First-principles data

| compound | case | functional | remark | result |
|---|---|---|---|---|
| gas-phase abstraction Ta((CH3)3CN)(N(CH3)2)3 + H → Ta((CH3)3CN)(CH3NCH2)(N(CH3)2)2 + H2 | - | PBE0-D3(BJ)//ωB97X-D3(BJ) | the same calculation in ωB97M-V missed its lab check on activation energies | Δ‡H at 298 K (doublet PES, referenced to separated reactants) -0.1 kJ/mol |
| gas-phase ligand-exchange reaction SiF4 + SiH2Cl2 → SiClF3 + SiH2ClF | - | r²SCAN-D4//ωB97X-D3(BJ) | not checked against measurements | Δ‡H at 298 K (singlet PES, referenced to separated reactants) 146.4 kJ/mol |
| gas-phase reaction WF6 + Si(OH)(CH3)(OSiH3)2 → W(OSi(CH3)(OSiH3)2)F5 + HF | second reactant: a molecular model of a silanol beside a methyl; surface modeled: a low-k organosilicate | PW6B95-D3(BJ)//ωB97X-D3(BJ) | not checked against measurements | Δ‡H at 298 K (singlet PES, referenced to separated reactants) 40.2 kJ/mol |
| gas-phase reaction SiMeCl3 + HF → SiMeFCl2 + HCl | - | CCSD(T)//PBE0-D3(BJ) | not checked against measurements; the barrier from the reactants' complex may be much higher | ΔH^‡ at 298 K for one step, referenced to isolated reactants 126.6 kJ/mol |
| gas-phase reaction BiH2(OEt) → BiH2(OH) + C2H4 | - | r²SCAN-D4//PBE0-D3(BJ) | not checked against measurements | one-step enthalpic barrier at 298 K 223.1 kJ/mol |
| gas-phase reaction AlF3 + HCOOH → Al(HCOO)F2 + HF | - | ωB97M-V//ωB97X-D3(BJ) | this method missed its lab check on activation energies; the saddle lies below the separated products | Δ‡H at 298 K (singlet PES, referenced to separated reactants) -49.8 kJ/mol |
| gas-phase reaction Ti(vinyl)(NMe2)3 → TiH(NMe2)3 + C2H2 | - | r²SCAN-D4//PBE0-D3(BJ) | not checked against measurements | one-step enthalpic barrier at 298 K 200.8 kJ/mol |
| gas-phase reaction SiH3(NsBu2) + H2O → SiH3(OH) + HNsBu2 | - | CCSD(T)//PBE0-D3(BJ) | not checked against measurements; the barrier from the reactants' complex may be much higher | ΔH^‡ at 298 K for one step, referenced to isolated reactants 72.6 kJ/mol |
| gas-phase reaction Al(iPr)3 → AlH(iPr)2 + propene | - | ωB97M-V//PBE0-D3(BJ) | this method missed its lab check | one-step enthalpic barrier at 298 K 115.8 kJ/mol; Gibbs free energy of activation at 298 K and 1 bar (one step) 123 kJ/mol; Gibbs free energy of activation at 500 K and 1 bar (one step) 126 kJ/mol; Gibbs free energy of activation at 700 K and 1 bar (one step) 129 kJ/mol |
| the gas-phase reaction MoH2Cp2 + Si(OH)(OSiH3)3 → MoH(OSi(OSiH3)3)Cp2 + H2 | second reactant: a molecular model of a lone silanol; surface modeled: silica | PW6B95-D3(BJ)//ωB97X-D3(BJ) | not checked against measurements | Δ‡H at 298 K (singlet PES, referenced to separated reactants) 136.6 kJ/mol |
| gas-phase reaction SiHCl3 + H2O2 → SiCl3OOH + H2 | - | r²SCAN-D4//ωB97X-D3(BJ) | the same calculation in ωB97M-V missed its lab check on activation energies | Δ‡H at 298 K (singlet PES, referenced to separated reactants) 112.8 kJ/mol |
| the gas-phase ligand exchange Al(C2H5)3 + Si2H6 → AlH(C2H5)2 + CH3CH2SiH2SiH3 | - | r²SCAN-D4//ωB97X-D3(BJ) | not checked against measurements | Δ‡H at 298 K (singlet PES, referenced to separated reactants) 67.4 kJ/mol |
| gas-phase reaction HN(CH3)2 + cyclo[NHSiH2NHSiH2] → CH3N(CH3)SiH2NHSiH2NH2 | second reactant: a molecular model of a silazane ring of two Si; surface modeled: silicon nitride | PBE0-D3(BJ)//ωB97X-D3(BJ) | not checked against measurements; a structure keeps a stray imaginary mode | Δ‡H at 298 K (singlet PES, referenced to separated reactants) 23.7 kJ/mol |
| the gas-phase reaction SiH3(NiPr2) → SiH2 + HNiPr2 | - | ωB97M(2)//PBE0-D3(BJ) | not checked against measurements | one-step enthalpic barrier at 298 K 274.6 kJ/mol |
| gas-phase reaction Al(C2H5)3 + N2H4 → Al(NH2NH)(C2H5)2 + C2H6 | - | PW6B95-D3(BJ)//ωB97X-D3(BJ) | the same calculation in ωB97M-V missed its lab check on activation energies | Δ‡H at 298 K (singlet PES, referenced to separated reactants) 10.2 kJ/mol |
| gas-phase reaction Sc(OEt)3 → ScH(OEt)2 + MeCHO | - | ωB97M-V//PBE0-D3(BJ) | not checked against measurements; the saddle lies below the separated products | one-step enthalpic barrier at 298 K 142.6 kJ/mol; Gibbs free energy of activation at 298 K and 1 bar (one step) 150 kJ/mol; Gibbs free energy of activation at 500 K and 1 bar (one step) 154 kJ/mol; Gibbs free energy of activation at 700 K and 1 bar (one step) 157 kJ/mol |